{"formula": "reactant adduct in the vapor-phase protolysis step CuI + N2H4 → Cu(NH2NH) + HI", "case": "2S+1 = 1", "xc": "ωB97X-D3(BJ)", "H-I distance (bond that the reaction forms) [Å]": 4.74, "H-I Mayer bond order (bond that the reaction forms)": 0.00}
{"formula": "first-order saddle point on the gas-phase protolysis pathway from TaI5 + CH3OH to Ta(CH3O)I4 + HI", "case": "along the singlet reaction coordinate", "xc": "ωB97X-D3(BJ)", "H-I distance (forming bond) [Å]": 1.74, "H-I Mayer bond order (forming bond)": 0.72}
{"formula": "reactant adduct in the vapor-phase protolysis step HfI4 + CH3OH → Hf(CH3O)I3 + HI", "case": "2S+1 = 1", "xc": "ωB97X-D3(BJ)", "H-I distance (bond that the reaction forms) [Å]": 2.77, "H-I Mayer bond order (bond that the reaction forms)": 0.04}
{"formula": "the reactant complex of the gas-phase reaction HfI4 + C6H5OH → Hf(OC6H5)I3 + HI", "case": "singlet; second reactant: a molecular model of a phenolic hydroxyl; surface modeled: an oxidised carbon mask, or a resist", "xc": "ωB97X-D3(BJ)", "H-I distance (bond that the reaction forms) [Å]": 2.67, "H-I Mayer bond order (bond that the reaction forms)": 0.05}